Within hybrid DFT (HSE06), SnSi₅ (P3m1) is found to have a formation enthalpy of 0.11 eV/atom.
Within PBEsol+SOC, Ta3RhPt2 (P4/mmm) (remark: doubtful: it includes the strain energy of another functional's geometry) is found to have a formation enthalpy of -0.59 eV/atom.